With B3LYP-D4/C-PCM, we obtain for the sixth transition state in the aqueous cleavage of the Si-N bond of Si(NH2)3-NHBH2 (a cluster model of SiBN) by water (helped by H3PO4) (3 further explicit waters, etchant at 1 mol/L, associative path; at this point: Si-N breaks) an interatomic distance r(Si-N) for the bond to the departing group of 2.394 Å and a magnitude of the imaginary wavenumber of 140 cm⁻¹.

Calculations on the fourth intermediate in the aqueous cleavage of the Si-N bond of Si(NH2)2(OH)-NHSiH3 (a cluster model of silicon nitride) by acid hydrolysis with H3O⁺ (4 further explicit waters, etchant at 1 mol/L, associative path; at this point: adduct) with B3LYP-D4/C-PCM yield an interatomic distance r(Si-N) for the bond to the departing group of 1.811 Å.

Calculations on the fifth transition state in the aqueous cleavage of the Si-N bond of Si(NH2)(OH)2-N(SiH3)2 (a cluster model of silicon nitride) by HO2⁻ (keeping its O-O bond) (3 further explicit waters, etchant at 1 mol/L, associative path; at this point: Si-N breaks) with B3LYP-D4/C-PCM yield an interatomic distance r(Si-N) for the bond to the departing group of 2.354 Å and a magnitude of the imaginary wavenumber of 98 cm⁻¹.

Calculations on the transition state of the gas-phase ligand exchange Cu(iPr-amd) + SiH2Cl2 → CuH + SiHCl2N(C(CH3)(NCH(CH3)2))(CH(CH3)2) (singlet path; iPr-amd: N,N'-diisopropylacetamidinate) with ωB97X-D3(BJ) yield a distance between the Si and N atoms of the bond being made of 2.54 Å and a MBO of the forming Si–N bond of 0.25.

Calculations on intermediate 2 for NH₃-aided hydrolysis of the Si–N bond of Si(CH₂SiH₃)(OH)₂–NHSiH₃, a cluster model of SiCN, in water (3 further explicit waters, etchant at 1 mol/L, associative path; at this point: adduct) with B3LYP-D4/C-PCM yield an interatomic distance r(Si-N) for the bond to the departing group of 2.171 Å.

With B3LYP-D4/C-PCM, we obtain for the first intermediate in the aqueous cleavage of the Si-N bond of SiF2-NH in the ring SiF2NH(SiH2NH)3 (a cluster model of silicon nitride) by OH⁻ (3 further explicit waters, etchant at 1 mol/L, associative path; at this point: adduct) an interatomic distance r(Si-N) for the bond to the departing group of 1.723 Å, a Si–O distance to the incoming group of 1.888 Å and a new bond–leaving group bond angle of 92 deg.

Calculations on the first transition state in water for Si-N bond scission in the SiN cluster model Si(NH₂)₂(OH)-N(SiH₃)₂ by H₃PO₄ in combination with H₃O⁺ (3 further explicit waters, etchant at 1 mol/L, its parts already together, associative path; at this point: Si-O forms) with B3LYP-D4/C-PCM yield an interatomic distance r(Si-N) for the bond to the departing group of 1.719 Å, a magnitude of the imaginary wavenumber of 86 cm⁻¹, an internuclear distance of the nascent Si–O bond of 2.337 Å and an angle between the forming bond and the leaving-group bond of 86 deg.

Calculations on the fourth transition state in the aqueous cleavage of the Si-N bond of SiF3-N(SiH3)2 (a cluster model of silicon nitride) by H2O2 (keeping its O-O bond) (3 further explicit waters, etchant at 1 mol/L, associative path; at this point: Si-O forms) with B3LYP-D4/C-PCM yield an interatomic distance r(Si-N) for the bond to the departing group of 1.959 Å, a magnitude of the imaginary wavenumber of 69 cm⁻¹, an internuclear distance of the nascent Si–O bond of 2.576 Å and an angle between the forming bond and the leaving-group bond of 86 deg.